r2SCAN ΔSCF on r2SCAN+rVV10 geometries run on Ru(0001)-p(2×2)-O (θ = 1/4, hcp sites), C atom (bonded to 3 H and Si; one of 3 alike) of intact adsorbed SiMe3Cl, 0.99 nm⁻² coverage (remark: not checked against measurements; at best metastable, as a reacted form is lower) finished: initial-state part of the C 1s shift (relative to C bonded to 3 H and Si in gaseous SiMe3Cl, after adding the adsorbate-free surface's work function) = 1.00 eV